With DFT (PBEsol), we obtain for TaRuO4 (P2_1/c) (remark: doubtful) a density of states within about 0.4 eV of the Fermi level of 0.535 states/eV per atom and a spin polarisation near the Fermi level of -30.90 %.
With r2SCAN+rVV10, we obtain for Mo3AlC2 MAX phase (under biaxial strain of -2.4% in the (0001) plane) a density of states within about 0.4 eV of the Fermi level of 0.747 states/eV per atom.
Calculations on BaSrHf2Pd4Bi4 (R3m) with DFT (PBE) (remark: doubtful) yield a density of states within about 0.4 eV of the Fermi level of 0.248 states/eV per atom.
With DFT (PBEsol), we obtain for Tl2Ba2CuO6 (I4/mmm) (under biaxial strain of +3% in the (100) plane) a density of states within about 0.4 eV of the Fermi level of 0.117 states/eV per atom.
Calculations on TaMo3As4 (Cmc2_1) ([001]–[010] shear strain: +4.5%) with SCAN yield a density of states within about 0.4 eV of the Fermi level of 0.540 states/eV per atom.
With PW91, we obtain for Mo3ReS6Se2 (P3m1) a density of states within about 0.4 eV of the Fermi level of 0.242 states/eV per atom.
With DFT (r2SCAN), we obtain for HfW2ZrO8 (P2/m) a density of states within about 0.4 eV of the Fermi level of 0.468 states/eV per atom.
With DFT (PBEsol), we obtain for PbSi5C2Ge4 (Cm) a density of states within about 0.4 eV of the Fermi level of 0.073 states/eV per atom.
With DFT (PBE), we obtain for Ta3AlC2 (P63/mmc) (+2% uniaxial strain along [0001], other dimensions held) a density of states within about 0.4 eV of the Fermi level of 0.190 states/eV per atom.
With AM05, we obtain for Li6CoMnN4 (I222) (under biaxial strain of +0.75% in the (001) plane) (remark: doubtful) a density of states within about 0.4 eV of the Fermi level of 0.401 states/eV per atom.
With revPBE, we obtain for CrTe2 (Pa-3) (ferromagnetic) a density of states within about 0.4 eV of the Fermi level of 0.531 states/eV per atom, a spin polarisation near the Fermi level of -7.00 % and a largest spin moment on one atom of 2.449 μB.
Calculations on Pd4Au3Ag2In3 (P-3m1) (under an applied pressure of 6 GPa) with SCAN yield a density of states within about 0.4 eV of the Fermi level of 0.314 states/eV per atom.
With DFT (PBE), we obtain for Si3C2Ge (Cmc2_1) (under an applied pressure of 8 GPa) (remark: doubtful) a density of states within about 0.4 eV of the Fermi level of 0.209 states/eV per atom.
Calculations on Ba2FeNbO6 (P4/mmm) (P4/mmm-type order, 33% pairs of dissimilar atoms) with DFT (PBEsol) (remark: not the ground state) yield a density of states within about 0.4 eV of the Fermi level of 0.225 states/eV per atom, a spin polarisation near the Fermi level of -40.18 % and a largest spin moment on one atom of 3.299 μB.
With rVV10, we obtain for Sn2Hg6Se5Te3 (Pm) a density of states within about 0.4 eV of the Fermi level of 0.342 states/eV per atom.
Calculations on CrTiCN (Pmmm) (under biaxial strain of +2.4% in the (001) plane) with r2SCAN+rVV10 yield a density of states within about 0.4 eV of the Fermi level of 0.077 states/eV per atom and a largest spin moment on one atom of 2.600 μB.
Calculations on Ta3Zr2CrN6 (P3m1) (lattice fixed to that of Ta3Mo2CrN6) with LAK yield a density of states within about 0.4 eV of the Fermi level of 0.384 states/eV per atom.
With DFT (PBEsol), we obtain for In3Al3N2As4 (P3m1) (under an applied pressure of 0.5 GPa) a density of states within about 0.4 eV of the Fermi level of 0.117 states/eV per atom.
Calculations on W2MoReSe8 (P3m1) (under an applied pressure of 4 GPa) with PBE+D3(BJ) yield a density of states within about 0.4 eV of the Fermi level of 0.247 states/eV per atom.
Calculations on Mo4GaSe8 (F-43m) with DFT (PBE) (remark: doubtful: the average over energy may be far from the value at the Fermi level itself, and can even change the other way) yield a density of states within about 0.4 eV of the Fermi level of 0.388 states/eV per atom.
With DFT (PBEsol), we obtain for HfZrNb2O8 (Pmm2) ((001) in-plane biaxial strain of +2.25%, no out-of-plane cell relaxation) (remark: doubtful: the average over energy may be far from the value at the Fermi level itself, and can even change the other way) a density of states within about 0.4 eV of the Fermi level of 0.500 states/eV per atom.
Calculations on ZrNbRu2Si2 (Pm) (under an applied pressure of 2 GPa) with revTPSS yield a density of states within about 0.4 eV of the Fermi level of 0.606 states/eV per atom.
With DFT (PBEsol), we obtain for HfNb2Mo3N6 (P3m1) (+3% uniaxial strain along [1-100]) a density of states within about 0.4 eV of the Fermi level of 0.389 states/eV per atom, an energy relative to the unstrained cell of 11.38 meV/atom and a uniaxial stress, positive in tension of 11.96 GPa.
With r2SCAN+rVV10, we obtain for MnS2 (Fd-3m) (magnetic moments reversed on every other (001) plane) a density of states within about 0.4 eV of the Fermi level of 0.172 states/eV per atom and a largest spin moment on one atom of 2.928 μB. In the lab, MnS2 (pyrite, Pa-3) shows an ordered moment of 5 μB (for Mn).